Simulation summary

At the HSE12s level, LuPdP (Amm2) shows a calculated band gap of 0.00 eV.

According to vdW-DF3-opt2, K3Ag3Bi2 (R-3m) has a calculated band gap of 0.96 eV.

According to hybrid DFT (HSE06), Ba2GeS4 (Ama2) (cell parameters taken from Ba2SiS4) has a calculated band gap of 3.70 eV.

According to hybrid DFT (HSE06), Cu3Au-type Pt3Sn (under biaxial strain of +1% in the (111) plane) has a calculated band gap of 0.00 eV.